Compound & lab value & Functional & Bulk modulus [GPa] \\
\hline
cubic zinc telluride & bulk modulus = 50.9 GPa & DFT-r2SCAN & 50 \\